Simulation summary

r2SCAN+SOC gives a neutral Au antisite on the Pd site (Au$_\text{Pd}$) (site 1 of 3) in monoclinic Pd$_{5}$AuIn$_{6}$ (P2/m) (24-atom cell, chemical potentials of the pure elements) (remark: doubtful: it includes the strain energy of another functional's geometry) a ΔE$_{f}$ of 1.01 eV.
AM05 gives B-site Ga (Ga$_\text{B}$) in tetragonal Sc$_{2}$CrIr$_{5}$B$_{2}$ (P4/mbm) (sublattice concentration 1/8) a N(E) within ~0.4 eV of E$_{F}$ of 0.534 states/eV per atom, a spin polarization ratio near the Fermi energy of 55.91 %, a total magnetization of the cell of 9.951 Bohr magnetons and a maximum atom-resolved spin moment of 2.440 Bohr magnetons.
DFT-r2SCAN gives orthorhombic Ta$_{5}$Ru (Cmmm) a formation enthalpy of -0.19 eV per atom.
HSE12 gives a (110) film of Cs2In2As2S (about 12 Å thick (on the ordered crystal's own axes), with Rb for the outermost Cs) a CBM depth below vacuum of 2.15 eV.
r2SCAN+SOC gives the (110) surface of cubic MgAgBi (F$\bar{4}$3m) (7.0 Å thick film) (remark: doubtful: it includes the strain energy of another functional's geometry) an E$_{surf}$ of 0.55 J m-2.
DFT (LDA) predicts that the (100) surface of Ir4Co5 (I4/mmm) (7.7 Å film) has a N(E) within ~0.2 eV of E$_{F}$ of 1.495 states/eV per atom, a spin polarization ratio near the Fermi energy of -9.71 % and a maximum atom-resolved spin moment of 1.860 Bohr magnetons.
DFT-HSE06 predicts that Nb-site Ta (Ta$_\text{Nb}$) in tetragonal La$_{2}$NbO$_{5}$ (I4/m) (sublattice concentration 1/4) has a calculated widest DOS gap near the Fermi level E$_{F}$ of 2.532 eV and a calculated energy gap between occupied and unoccupied states of 2.532 eV.
r2SCAN+D3(BJ) gives YTa15Se8 (I4mm) a N(E) within ~0.4 eV of E$_{F}$ of 0.505 states/eV per atom.
DFT-HSE06 predicts that Se-site Sb (Sb$_\text{Se}$) (site 1 of 2) in monoclinic Ag$_{2}$Ga$_{2}$Se$_{3}$Te (C2) (sublattice concentration 1/12) (remark: doubtful) has an energy of substitution of 1.89 eV.
MACE-MPA-0 (machine-learned potential) gives MnCo5Ga4 (P4/mmm) a G$_{H}$ of 86.51 GPa, a VRH Young's modulus of 222.3 GPa, a second-order elastic constant C$_{11}$ of 237.8 GPa, a second-order elastic constant C$_{12}$ of 133.0 GPa, a second-order elastic constant C$_{13}$ of 137.6 GPa and a second-order elastic constant C$_{33}$ of 261.5 GPa.
PET-OMat-S (machine-learned potential) gives hexagonal Sr$_{2}$NiCu (P6$_{3}$/mmc) a G$_{H}$ of 15.89 GPa, a VRH Young's modulus of 40.13 GPa, a second-order elastic constant C$_{11}$ of 57.00 GPa, a second-order elastic constant C$_{12}$ of 23.15 GPa, a second-order elastic constant C$_{13}$ of 11.22 GPa and a second-order elastic constant C$_{33}$ of 50.82 GPa.
DFT (LDA) predicts that the (11$\bar{2}$0) surface of rhombohedral BaAuZnIn (R3m) (6.8 Å thick film) (remark: doubtful) has a N(E) within ~0.2 eV of E$_{F}$ of 0.718 states/eV per atom.